SevenNet-0 (machine-learned potential) predicts that a chlorine-on-tellurium substitution (site 4 of 5) in ordered Hg0.6Zn0.4Te (Cm) (1 out of 15) has a substitutional energy of -0.62 eV.

mBEEF predicts that a neutral Sc vacancy in ScCu2Si2 (I4/mmm) (25-atom cell) has a mean density of states in a window of roughly ±0.4 eV centred on E_F of 0.267 states/eV per atom.

HSE predicts that the neutral antimony vacancy (3-fold site) in Sb3O4Cl (P2/c) (32-atom supercell, elemental reference states) (remark: doubtful: it includes the strain energy of another functional's geometry) has a defect formation enthalpy ΔH_f of 3.97 eV.

GGA-PBEsol gives the neutral scandium vacancy in a sheet of InScS3 (20-atom supercell, elemental reference states) (remark: doubtful: the cell, or its vacuum, may be too small for this result) a defect formation enthalpy ΔH_f of 7.10 eV.

HSE gives a neutral Hg-on-Ba antisite in BaSrHgSn (F-43m) (32-atom cell, from the pure elements) (remark: doubtful: it includes the strain energy of another functional's geometry) a defect formation enthalpy ΔH_f of 1.76 eV.

M06-SX predicts that GaAlGe2S6 (P312) has a strong-absorption onset (α = 10 μm⁻¹) of 3.308 eV, an optical reflectivity at a wavelength of 589 nm of 21.91 %, a refractive index at 589 nm of 2.760, an optical extinction coefficient at a wavelength of 589 nm of 0.000, a refractive index at 193 nm of 2.941 and an optical extinction coefficient at a wavelength of 193 nm of 1.616.

HSE gives neutral interstitial nitrogen in GaPt6Hf (P4/mmm) (32-atom supercell, elemental reference states) (remark: doubtful: it includes the strain energy of another functional's geometry) a defect formation enthalpy ΔH_f of 3.09 eV.

LDA gives the neutral lanthanum vacancy in AlNi8RhLa2 (Cmmm) (36-atom supercell, elemental reference states) (remark: doubtful: it includes the strain energy of another functional's geometry) a defect formation enthalpy ΔH_f of 5.37 eV.

HISS predicts that the (11-20) La2SrP surface (R3m) (6.1 Å thick layer) has an electron work function of 2.54 eV.

GGA-PBEsol predicts that Nb2Ti2C3 (C2/m) has a lowest zone-centre optic mode frequency (negative when imaginary) of 192.3 cm^-1.

rev-vdW-DF2 predicts that the (010) InNiMg surface (Pnma) (10.7 Å thick layer) has a mean density of states in a window of roughly ±0.2 eV centred on E_F of 0.517 states/eV per atom.

WC gives a zinc-on-copper substitution (8-fold site) in Cu3Sr5 (Fmmm) (1 out of 12) (remark: doubtful: it includes the strain energy of another functional's geometry) a substitutional energy of -0.45 eV.

r2SCAN+rVV10 predicts that 1T-PdTe2 has a mean density of states in a window of roughly ±0.4 eV centred on E_F of 0.438 states/eV per atom.

r²SCAN gives TlSbO4 (Cmmm) a lattice constant a of 6.848 angstrom, a lattice constant b of 7.211 angstrom, a length of lattice vector c of 3.215 angstrom, a mass density of 8.160 g/cm^3, an average nearest-neighbor distance of 2.021 angstrom and a minimum interatomic distance of 1.952 angstrom.

HSE predicts that an indium-on-aluminum substitution in AlRh9V2 (P4/mmm) (1 out of 4) has a substitutional energy of 1.39 eV.

MACE-MPA-0 (machine-learned potential) gives SrAs2SeS3 (P1) a formation energy per atom of -0.67 eV per atom.